First-principles data

Within DD-RSH-CAM, the Sn_S defect in stibnite Sb₂S₃ (on the 4c site with 3 Sb neighbours at a mean 2.75 Å) is found to have a distance from the Sn atom to its nearest neighbour, S (charge +6) of 2.47 Å, a displacement of the Sn atom from the lattice site (charge +6) of 0.72 Å, a distance from the Sn atom to its nearest neighbour, S (charge +4) of 2.54 Å, a displacement of the Sn atom from the lattice site (charge +4) of 1.57 Å, a distance from the Sn atom to its nearest neighbour, S (charge +2) of 2.49 Å and a displacement of the Sn atom from the lattice site (charge +2) of 1.44 Å.
Within LAK on r2SCAN geometries, a Ga atom (bonded to 4 O at 1.83 to 1.89 Å) (the lower in coupling of 2 such) in amorphous In-Ga-Zn oxide (In:Ga:Zn = 1:4:1) (defect-free, quenched sample 3) (remark: such values missed their lab check; a learned potential made the glass) is found to have a quadrupole coupling C_Q of ⁷¹Ga of -18.4 MHz.
Within r2SCAN+rVV10, the band of the Mo-N stretch of N bonded to two C and Mo (3 modes per cell) at the reacting site before the step O-Mo(NMe2)3* → O-MoH(NMe2)2* + MeN=CH2 (earlier: Mo(NMe2)4 binds at O-H and loses NMe2 as HNMe2) on α-cristobalite SiO₂(101) surface with 4.9 single silanol groups per nm² (1.6 nm² cell) (remark: less sure, as it couples to atoms that were held) is found to have a share of the named motion in the band of 40 %.
Within PBE0-D3(BJ)/SMD//B3LYP-D4, the reaction H₂O + GeH(GeH₃)(SiH₃)₂ → H₂ + Ge(OH)(GeH₃)(SiH₃)₂ in aqueous solution (undissociated molecules at 1 mol/L in pure water, no explicit solvent) (remark: checked against only a few measurements) is found to have a Gibbs energy of reaction at 25 °C of 18.9 kJ/mol.
Within r2SCAN with semicore states, the 12 Zn atoms in amorphous 3:2:1 indium-gallium-zinc oxide (defect-free, quenched sample 8) (remark: such values missed their lab check; a learned potential made the glass) is found to have a mean size of the quadrupole coupling C_Q of ⁶⁷Zn (over all) of 20.8 MHz, a mean size of the quadrupole coupling C_Q of ⁶⁷Zn (over the 8 bonded to 4 O) of 22.7 MHz and a mean size of the quadrupole coupling C_Q of ⁶⁷Zn (over the 4 bonded to 5 O) of 17.1 MHz.
An ordered substitutional alloy with Ti occupying 1/16 of the Mo sites in Mo (Im3̄m) (neutral Mo15Ti cell of symmetry Pm-3m) was studied in RPBE, where its mean lattice constant a (of the host's cell) equals 3.176 Å.
Within HSE06 (partly with r2SCAN force constants) + T-matrix and Boltzmann transport, the Mgᵢ defect in α-Ga₂O₃ (charge +2, no free-carrier scattering, 1e20 defects/cm³, averaged over directions) (remark: the same calculation in r2SCAN missed its lab check on dopants that give free carriers; the defect's scattering is probably a little low) is found to have a reduction of the lattice thermal conductivity at 300 K of 18 % and an added thermal resistivity at 300 K of 15 m K/kW.
an O vacancy near the interface of SiO2 on Si(001) (model 2) (1.4 Å into the Si from interface 1, total charge 0, reaction: Si-Si + H2S → Si-SH + H-Si) was studied in r2SCAN (remark: one path at one site in one model; may include a change elsewhere in the stack; only H's modes are counted; not checked against measurements), where its zero-point correction to the forward barrier (with hydrogen) equals -0.114 eV, its zero-point correction to the forward barrier (with deuterium) equals -0.080 eV, its zero-point correction to the reverse barrier (with hydrogen) equals -0.092 eV, its zero-point correction to the reverse barrier (with deuterium) equals -0.065 eV, its zero-point correction to the reaction energy (with hydrogen) equals -0.022 eV and its zero-point correction to the reaction energy (with deuterium) equals -0.015 eV.
CHOH on C₂H₅-precovered Ru(101̄5) (5.9 C₂H₅/nm²) (1.35 nm² cell) was studied in r2SCAN+rVV10//rev-vdW-DF2 (remark: the same calculation in rev-vdW-DF2 missed its lab check on clean surfaces; the layer rearranges into a higher form than its reference, and a lower one may exist; the layer has a lower arrangement that the search missed; the search may have missed a lower arrangement of the layer), where its formation energy (against CH4(g), H2O(g) and H2(g)) equals 1.33 eV and its change in adsorption energy from the clean surface (positive if weaker) equals 0.42 eV.
Within r2SCAN with HSE06 band edges, the Br_O defect in monoclinic HfO₂ (on the 4e site with 3 Hf + 1 O neighbours at a mean 2.19 Å) (remark: an unsure finite-size correction; this method missed its lab check on levels) is found to have a zero phonon line (electron capture at charge +3) of 4.66 eV, a relaxation energy (electron capture at charge +3) of 2.53 eV, a mean phonon energy (electron capture at charge +3) of 52 meV, a lower bound on the Huang Rhys factor (electron capture at charge +3) of 48.5, a classical barrier to nonradiative capture (electron capture at charge +3) of 0.45 eV and an emission width at 300 K (electron capture at charge +3) of 0.98 eV.
Within rev-vdW-DF2, the band of the symmetric Ti-O stretch of O bonded to three Ti (the lower in wavenumber of 2 such; 11 modes per cell) on TiN(111), with a full layer of O in the places of the next N (0.9 nm² cell) (remark: such values missed their lab check in r2SCAN+rVV10; an idealized termination) is found to have a harmonic wavenumber (intensity-weighted mean) of 536 cm-1.
a single Mo adatom on Ag(111) under 3% of biaxial tension was studied in transition-state theory on r2SCAN+rVV10 (remark: not checked against measurements; only a scale, as the barrier is under 3 kT), where its rate per path of hopping in the easiest direction (25 °C) equals 3e+11 s⁻¹, its rate per path of hopping in the easiest direction (100 °C) equals 4e+11 s⁻¹, its rate per path of hopping in the easiest direction (250 °C) equals 5.5e+11 s⁻¹ and its rate per path of hopping in the easiest direction (400 °C) equals 6.5e+11 s⁻¹.
Within ωB97X-D3(BJ), the transition state of the gas-phase protolysis TiH(CH3)Cp2 + H2 → TiH2Cp2 + CH4 (singlet path) is found to have a Ti-C distance (breaking bond) of 2.38 Å, a Ti-C Mayer bond order (breaking bond) of 0.74, a H-H distance (breaking bond) of 0.98 Å, a H-H Mayer bond order (breaking bond) of 0.42, a Ti-H distance (forming bond) of 1.76 Å and a Ti-H Mayer bond order (forming bond) of 0.45.
The reaction OH(surface) + HF(g) → F(surface) + H2O(g) on Ge(100)-(2×1), with one OH and one H on each dimer, and every OH on the same side of the row, after replacing 2.3 OH per nm² by F (1.28 nm² cell) was studied in r2SCAN+rVV10 (remark: this method missed its lab check on metals), where its mean reaction energy (from zero up to this coverage) equals -0.28 eV and its mean reaction energy (from 1.6 per nm² up to this coverage) equals -0.28 eV.
wurtzite ZnO with Na on 16.7% of the cation sites and In on 16.7% of the cation sites (stress-free, one quasi-random Zn32Na8In8O48 cell, uniform polarization reversal through the layered hexagonal structure) was studied in r2SCAN (remark: the same calculation in r2SCAN+rVV10 missed its lab check; real films switch at far lower fields), where its intrinsic coercive field from the path's steepest slope (forward) equals 6.9 MV/cm and its intrinsic coercive field from the path's steepest slope (backward) equals 6.7 MV/cm.
Within HSE06 on r2SCAN geometries, a Ga atom (bonded to 4 O; 3.70 Å from the defect) at an O vacancy with one H 4.8 Å away (charge -1; as H on metal; the missing O was bonded to 1 In and 2 Zn; the metals nearest to the vacant site are In at 1.4 Å, Zn at 2.0 Å, Zn at 2.5 Å, Zn at 3.1 Å and Zn at 3.3 Å) in amorphous 1:1:2 indium-gallium-zinc oxide (remark: such values missed their lab check; a learned potential made the glass; metals trap two of the electrons, and in HSE06 such forms are almost never as stable as charge +1) is found to have a quadrupole coupling C_Q of ⁷¹Ga of 32.7 MHz.